Calculated properties

r²SCAN predicts that AcSiSe3 (P21/c, monoclinic) has a clamped-ion permittivity ε∞ computed with the r2SCAN functional of 6.34.

r²SCAN predicts that RbSmGeSe4 (P212121, orthorhombic) has a clamped-ion permittivity ε∞ computed with the r2SCAN functional of 5.56.

r²SCAN gives NaY(PO4)F (C2/m, monoclinic) a clamped-ion permittivity ε∞ computed with the r2SCAN functional of 2.77.

Experimentally, PbZrO3 (Pbam) has an electronic permittivity of 4.8. r²SCAN predicts that PbZrO3 (lead zirconium oxide) (Amm2, orthorhombic) has a clamped-ion permittivity ε∞ computed with the r2SCAN functional of 5.46.